Calculated properties

With r2SCAN, we obtain for the (010) surface of TiBi2 (Fddd) (ending in half a plane of Ti2Bi2 over Bi) an outer atoms move out from slab middle (Ti) of -0.31 Å and an outer atoms move out from slab middle (Bi) of 0.07 Å. With r²SCAN with HSE06 band edges, we obtain for a silicon-on-gallium substitution in Ga2 P1 Sb1 (I-42d) (in the growth regime where the defect forms most readily) (remark: further charges may be stable) a formation energy with Fermi level in mid gap of 0.74 eV. With r²SCAN+rVV10, we obtain for the (11-20) surface of Al1 In1 Sb2 (R3m) (top layer Al1 In1 Sb2, then Al1 In1 Sb2, from the bulk band edges) an electron affinity of 3.8 eV. Calculations on interstitial Ge in Sr2GeO4 (P21/c) (in the growth that favours it most) with r²SCAN with HSE06 band edges (remark: further charges may be stable) yield a formation energy with Fermi level at valence band top (charge -2) of 13.43 eV. Calculations on the fluorine–vacancy complex (F_i–V_Ge) in zinc-blende SiGe (ordered alloy structure) with r2SCAN (remark: v_Ge–F_i(+1) can rearrange into a lower defect; v_Ge–F_i can rearrange into a lower defect; v_Ge(0) can rearrange into a lower defect; F_i(+1) can rearrange into a lower defect; F_i can rearrange into a lower defect) yield a binding energy (positive if they attract) (v_Ge(0) + F_i(+1) → v_Ge–F_i(+1)) of 2.32 eV. Calculations on a selenium-site vacancy in Cu6 Nb1 Se8 Ta1 (F-43m) (site multiplicity 16, Wyckoff letter e, coordinates 0.62 0.62 0.62) with DD-RSH-CAM yield a transition level above valence band (+1/0) of 1.05 eV, a transition level below conduction band (+1/0) of 1.68 eV, a transition level above valence band (0/-1) of 2.61 eV and a transition level below conduction band (0/-1) of 0.13 eV. Calculations on a fluorine-site vacancy in F2 Ge2 Ho3 Li1 O8 (C2/c) (in the growth regime where the defect forms most readily) with r²SCAN with HSE06 band edges (remark: further charges may be stable) yield a formation energy with Fermi level at valence band top (charge +1) of -2.52 eV, a formation energy with Fermi level at valence band top (charge 0) of 2.38 eV and a formation energy with Fermi level at valence band top (charge -1) of 8.17 eV. With r2SCAN, we obtain for the (100) surface of tetragonal calcium titanium trioxide (I4/mcm) (top layer O, then CaTiO, from the bulk band edges) an electron affinity of 3.9 eV. Calculations on the (001) surface of B9 Cs4 S9 (P-1) (top layer Cs, then S and Cs) with r2SCAN yield an outer atoms move out from slab middle (Cs) of -0.06 Å. Calculations on a neutral sulfur-site vacancy in Ag1 Rb2 S4 Ta1 (Fddd) (sulfur-rich environment) with r²SCAN+rVV10 yield a defect formation energy of 3.4 eV. With r2SCAN, we obtain for C7 V8 (P4332) an energy of formation of -0.6 eV per atom. With r2SCAN, we obtain for the (111) surface of In2 Rh1 (P4/mmm) (top layer In2 Rh1, then In2 Rh1) a surface energy of 0.9 J/m².